Computed values

crystal, symmetry, system, functional, remark, result
a free-standing (001) film of 6 cation layers cut from tetragonal (P42/nmc) HfO2, -, "indexed on a 3.6 × 3.6 × 5.2 Å cell, with 1 H2O taken up on each face per 25 Å² cell", one-shot HSE06 on r2SCAN+rVV10 orbitals and geometries, not checked against measurements, energy of the crystal that it was cut from relative to the bulk monoclinic (P21/c) phase 155.5 meV per cation
amorphous Ga-Zn-O with Ga:Zn = 2:1, -, "O atom (bonded to 3 Ga; 3.05 Å from the defect) at an O vacancy (charge 0; the missing O was bonded to 2 Ga and 1 Zn; nearest metals Ga at 1.5 Å, Ga at 1.7 Å, Zn at 2.2 Å, Ga at 3.2 Å and Ga at 3.3 Å)", LAK on r2SCAN geometries, such values missed their lab check; a learned potential made the glass, quadrupole coupling C_Q of ¹⁷O 4.92 MHz
amorphous SiOCN with 11% H (modelled as Si40O40N18C10H14), -, one triplet O2 molecule, rev-vdW-DF2 on r2SCAN+rVV10 geometries, not checked against measurements; the glass is a bond-switching model; the search can miss sites where the gas takes an electron or reacts, "solution energy at the lowest site (from the free gas, negative if bound, median over 5 cells) -0.28 eV"
the gas-phase reaction CH2 → CH + H, -, -, a collision-limit estimate on ωB97M(2)//PBE0-D3(BJ), not checked against measurements, log10 of an upper bound on the high-pressure rate constant in s⁻¹ (200 °C) -31.2; log10 of an upper bound on the high-pressure rate constant in s⁻¹ (300 °C) -22.9; log10 of an upper bound on the high-pressure rate constant in s⁻¹ (400 °C) -17.1
rutile-structured TiO2 with 2 aluminum substituted for titanium and 1 missing oxygen atom per 16 formula units, -, "lowest arrangement found, (101) film at -2% biaxial strain, space group P1, the ideal rutile cell's axes", PBEsol on r2SCAN+rVV10 geometries, not checked against measurements; the rutile cell can't hold a distortion that may lower it; for one orientation of the dopants, mean Born effective charge of O along a -2.81 e; mean Born effective charge of O along b -2.77 e; mean Born effective charge of O along c -3.42 e
interstitial C at the 104° (2 -3 5)/(-1 0 -1) asymmetric grain boundary in MnP-type NiSi, -, "site ranked 1 of 147 from the most stable by a learned potential, 0.79 solute atoms per nm²", PBEsol + Landauer transport, the same calculation in r2SCAN missed its lab check on pure metals' clean boundaries; may depend on the cell's size; may not be converged, specific resistance added to the clean boundary's 0.010 fΩ m²; specific resistance 1.86 fΩ m²; mean electron reflection probability (incident from the (2 -3 5) grain) 51.2 %; mean electron reflection probability (incident from the (-1 0 -1) grain) 54.9 %; Landauer conductance per area 0.2848 ×10¹⁵ S/m²
amorphous Ga-Zn oxide (Ga:Zn = 5:1), -, "Ga atom (bonded to 4 O; to 5 O without the defect; 2.86 Å from the defect) at an O vacancy holding one H (charge -1; as H on metal; the missing O was bonded to 2 Ga and 2 Zn; nearest metals Ga at 1.4 Å, Ga at 1.7 Å, Ga at 2.1 Å, Ga at 3.0 Å and Ga at 3.6 Å)", HSE06 on r2SCAN geometries, "such values missed their lab check; a learned potential made the glass; metals trap two of the electrons, and in HSE06 such forms are almost never as stable as charge +1", quadrupole coupling C_Q of ⁷¹Ga 21.5 MHz
clean α-Al2O3(0001) surface, -, "surface Al atom (bonded to 3 O, and to S of the adsorbate; 0.3 Å above the adsorbate-free surface's top heavy atom) beside intact adsorbed EtSH, coverage 0.73 per nm²", HSE06 ΔSCF on r2SCAN+rVV10 geometries, "its lab check passed, but had no case like this", core-level Al 2p3/2 binding-energy shift (relative to the substrate's own line) -0.21 eV
gas-phase dissociative ionization e⁻ + PhCN → Ph + CN⁺ + 2 e⁻, -, parent molecule: benzonitrile, CCSD(T)//ωB97X-D3(BJ), -, thermochemical threshold energy at 0 K 19.73 eV
free pair of neutral molybdenum and tin atoms, -, "lowest electronic state found, relative to the separate atoms", scalar-relativistic PBE0, not checked against measurements, interaction energy (0.8 Å apart) 595.3 eV; interaction energy (0.9 Å apart) 367.1 eV; interaction energy (1 Å apart) 236.4 eV; interaction energy (1.1 Å apart) 156.5 eV; interaction energy (1.2 Å apart) 104.7 eV; interaction energy (1.3 Å apart) 70.49 eV
diamond cubic Si, -, "Mg_{Si}, charge -1, C3v but nearly Td symmetry", DFT (r2SCAN), -, "mean distance from Mg to 3 Si neighbours (for the defect's Mg, 64-site cell, one k-point) 2.495 Å; net spin moment 1 μB"
polar dissociation of an isolated LuCl3 molecule to LuCl2⁺ and Cl⁻ by electron impact, -, -, ωB97M-V//ωB97X-D3(BJ), not checked against measurements, thermochemical threshold energy at 0 K 8.59 eV
amorphous InGaZnO_x (In/Ga/Zn molar ratio 2/3/1), -, "Ga atom (neighbours O at 1.81, 1.81, 1.86 and 1.88 Å; nearest metal Zn at 3.15 Å; 4.67 Å from the defect) at an O vacancy (charge +1; the missing O was bonded to 2 Ga and 1 Zn; nearest metals Ga at 1.8 Å, Ga at 1.8 Å, Zn at 2.7 Å, Ga at 3.5 Å and Zn at 3.5 Å)", LAK on r2SCAN geometries, not checked against measurements; a learned potential made the glass; the isotropic part lacks core polarization; this form is never the stable one in HSE06, isotropic ⁶⁹Ga hyperfine coupling 30.1 MHz; principal ⁶⁹Ga hyperfine value (smallest in size) 27.2 MHz; principal ⁶⁹Ga hyperfine value (middle in size) 27.7 MHz; principal ⁶⁹Ga hyperfine value (largest in size) 35.4 MHz
bare RuAl(110) surface, -, "O atom (bonded to H and O) of intact adsorbed H2O2, coverage 1.00 per nm²", RPBE ΔSCF on r2SCAN+rVV10 geometries, "its lab check passed, but had no case like this; at best metastable, as a reacted form is lower", "core-level O 1s binding energy (from the Fermi level, calibrated to one measured line) 531.59 eV"
"GaN(10-10), with one OH on each top Ga and one H on each top N", -, "etch step *Ga + *NH + HCl(g) + H2O(g) → *Ga-Cl + *NH-H + H2O(g) (HCl splitting its H-Cl bond over Ga and NH, with H2O as the proton's relay), 0.99 nm² cell", HSE06-D3(BJ)//r2SCAN+rVV10, -, "lowest unoccupied level of the slab (after the step, with any gaseous product gone, relative to vacuum) -3.64 eV"
single water molecule incorporated molecularly or as two hydroxyl groups in melt-quenched amorphous InGaZnO4 (3 K/ps), -, "at a site beside a void where it rests at charge 0 as two hydroxyls, with O bonded to Ga at 1.91 Å, Zn at 2.01 Å, Zn at 2.09 Å, and O bonded to Ga at 2.01 Å, In at 2.26 Å, Fermi level at the conduction band minimum, against water vapour", hybrid DFT (HSE06), "a learned potential made the glass; not checked against measurements, and a related check on crystals missed; without dispersion; one site in one model", formation energy (charge 0) -1.14 eV
pristine platinum (111) substrate, -, "Hf atom (in Cl3Hf; bonded to 3 Cl, and to 3 Pt of the surface) of the adsorbed product of the step HfCl4 → HfCl3* + Cl*, coverage 0.94 per nm²", PBEsol ΔSCF on r2SCAN+rVV10 geometries, not checked against measurements; the program warned about the relaxation's electronic state; the product may have lower forms; less sure for a transition metal in a compound, "core-level Hf 4f7/2 binding-energy shift (relative to Hf bonded to 4 Cl in gaseous HfCl4, after adding the adsorbate-free surface's work function) -2.67 eV"
polar dissociation of an isolated TaCl4(OSiH3) molecule to TaCl3(OSiH3)⁺ and Cl⁻ by electron impact, -, -, r2SCAN-D4//ωB97X-D3(BJ), not checked against measurements, thermochemical threshold energy at 0 K 6.82 eV
amorphous In-Zn-O with In:Zn = 1:3, -, "O atom (neighbours Zn at 1.97 Å (which has 4 O), Zn at 1.99 Å (4 O), Zn at 1.99 Å (4 O), In at 2.16 Å (5 O)), defect-free, quenched sample 1", DFT (r2SCAN), not checked against measurements; a learned potential made the glass, initial-state O 1s binding-energy shift (relative to its element's mean in the defect-free film) 0.48 eV
amorphous In-Zn-O with In:Zn = 1:1, -, "O atom (bonded to 2 In and 2 Zn; 2.84 Å from the defect) at interstitial H (charge -1; as H on metal; nearest metals Zn at 1.8 Å, In at 1.9 Å, Zn at 2.0 Å, Zn at 3.0 Å and In at 3.1 Å)", DFT (r2SCAN), "not checked against measurements; a learned potential made the glass; it may ionize in a larger cell; usually not the lowest form at this charge; without the cell's charged background, about 0.2 eV higher per unit of positive charge; with the core hole its sign may differ", initial-state O 1s binding-energy shift (relative to its element's mean in the defect-free film) -0.18 eV; initial-state O 1s binding-energy shift (relative to the same atom without the defect) -0.20 eV
monoclinic ZrO2, -, "N–vacancy pair moving on the O sublattice, path: the lowest for long-range travel within one plane, charge +1", DFT (PBEsol), not checked against measurements, migration barrier 2.04 eV
a bilayer of α-In2Se3-type In2S3 (fourfold side up) on α-In2Se3-type In2S3 (fourfold side down) in AbBcA BaCcB stacking, -, "sites lettered from the bottom, anions in capitals, doped by two symmetric gates, carriers at 300 K, atoms held fixed", r2SCAN+rVV10, not checked against measurements, share of the carriers on layer 1 from the bottom with 3×10¹³ holes per cm² 0.50; share of the carriers on layer 2 from the bottom with 3×10¹³ holes per cm² 0.50; share of the carriers on layer 1 from the bottom with 1×10¹³ holes per cm² 0.50; share of the carriers on layer 2 from the bottom with 1×10¹³ holes per cm² 0.50; share of the carriers on layer 1 from the bottom with 0.3×10¹³ holes per cm² 0.50; share of the carriers on layer 2 from the bottom with 0.3×10¹³ holes per cm² 0.50
free pair of neutral lutetium and tungsten atoms, -, "lowest electronic state found, relative to the separate atoms", scalar-relativistic PBE0, not checked against measurements, interaction energy (0.4 Å apart) 9982.6 eV; interaction energy (0.45 Å apart) 6948.5 eV; interaction energy (0.5 Å apart) 4897.0 eV; interaction energy (0.6 Å apart) 2497.4 eV; interaction energy (0.7 Å apart) 1332.4 eV; interaction energy (0.8 Å apart) 749.8 eV
Ag, Fm-3m, Si on Ag's site, DFT (PBEsol), this method missed its lab check, isotropic principal value of the elastic dipole (positive if it expands the crystal) -1.4 eV
the gas-phase dissociation ZnHEt → ZnH + C2H5, -, -, PBE0-D3(BJ)//ωB97X-D3(BJ), not checked against measurements, bond dissociation energy at 0 K 2.71 eV
Co(CH2CHCH)(CO)3 adsorbed on Co/Si-terminated CoSi(100) precovered with 14.1 Si per nm², -, 1.56 nm² cell, r2SCAN+rVV10//rev-vdW-DF2, the same calculation in rev-vdW-DF2 missed its lab check on clean surfaces; the surface itself rearranges; an adsorbed state may be short-lived; the slab's lower magnetic state isn't used, "formation energy (against Co(s), CH4(g), H2O(g) and H2(g)) 9.24 eV; change in adsorption energy from the clean surface (positive if weaker) 1.19 eV"
reaction Rh(EtCp)(chd)(g) + 9/4 (CH3)3CNH2(g) → Rh(s) + 79/8 C2H4(g) + 9/4 HCN(g), -, "chd: 1,3-cyclohexadiene", CCSD(T) with measured sublimation enthalpies, -, reaction enthalpy at 298 K 9.36 eV
Mg in place of one Nb atom 2.2 Å below the Nb(110) surface, -, -, r2SCAN+rVV10 on rescaled rev-vdW-DF2 geometries, the same calculation in rev-vdW-DF2 missed its lab check on pure metals, "substitution energy (Mg taken from solid Mg, Nb returned to solid Nb) 1.10 eV; segregation energy (from the like site 4.6 Å deep, negative if this site is favored) 0.27 eV"
atomic Mo adsorbed on Mo(321) precovered with 7.2 Cl per nm², -, 1.11 nm² cell, rev-vdW-DF2, -, net Bader charge on the adsorbate 0.43 e; work function change on adsorption -0.13 eV; highest harmonic wavenumber of the adsorbate 197 cm-1
amorphous In-Ga-O with In:Ga = 1:1, -, "O vacancy (charge +1; the missing O was bonded to 1 In and 2 Ga; nearest metals Ga at 1.9 Å, Ga at 2.0 Å, In at 2.5 Å, In at 2.9 Å and Ga at 3.2 Å)", HSE06 on r2SCAN geometries, not checked against measurements; a learned potential made the glass; it may ionize in a larger cell; this form is never the stable one in HSE06, "standard deviation of the whole ESR pattern from In, Ga and H hyperfine splittings 59.9 mT; standard deviation of the whole ESR pattern from In, Ga and H hyperfine splittings (without the nucleus that adds most) 24.4 mT; participation ratio of the spin (as a share of a cell of about 180 atoms) 0.043"
Si DB with Si_2O backbonding near the interface of HfO2/SiO2/Si(001), -, "0.5 Å into the Si from interface 4, the lower (001) face of Si against SiO2, total charge 0, reaction: among the atoms of Si-H + HF, a step that breaks Si-H, O-H and Hf-F and forms Si-F, Hf-H and H-H", HSE06 + transition-state theory with a kT/h prefactor, one path at one site in one model; a more direct path may be much lower; not checked against measurements, log10 of the zero-point-corrected reverse rate per second (at 125 °C) -19.4; log10 of the zero-point-corrected reverse rate per second (at 400 °C) -6.0
NdGaO3 with the perovskite structure, -, "stress-free, space group Pnma, pseudocubic axes a ≤ b ≤ c", DFT (PBEsol), -, lattice constant a 3.852 Å; lattice constant b 3.870 Å; lattice constant c 3.870 Å; volume per formula unit 57.68 Å³